r2SCAN on r2SCAN+rVV10 geometries run on β-Si3N4(0001) with 6.0 F and 6.0 NH per nm², surface N atom (bonded to 2 Si, and to F of the adsorbate; 2.8 Å below the adsorbate-free surface's top heavy atom) beside reacted F2 (split into F (on N) and F (on Si)), coverage 0.67 per nm² (remark: other products may be lower) finished: Bader charge of N (ground state) = -1.20 e
r2SCAN on r2SCAN+rVV10 geometries run on AlN(10-10) surface with every topmost Al capped by one NH2 and every topmost N by one H, surface N atom (bonded to 2 H and Al, and to Hf of the adsorbate; 0.1 Å above the adsorbate-free surface's top heavy atom; one of 2 alike) beside intact adsorbed HfCl4, areal coverage of 1.08 per square nanometer finished: Bader charge of N (ground state) = -1.57 e, Bader charge of N (with the core hole, counting its charge) = -1.40 e
r2SCAN on r2SCAN+rVV10 geometries run on amorphous SiO2 with 4.1 OH groups/nm², N atom (in a molecule with no bond to the surface; bonded to 2 C and Si; accepting an H bond from O) of intact adsorbed trimethyl(pyrrolidino)silane, areal coverage of 0.69 per square nanometer (remark: one small patch, and a learned potential made the glass; the surface is metastable, as it has a lower form; at best metastable, as a reacted form is lower) finished: Bader charge of N (ground state) = -1.46 e, Bader charge of N (with the core hole, counting its charge) = -1.30 e, adsorbate's gain of Bader electrons with the core hole (which overstates the charge transfer) = 0.12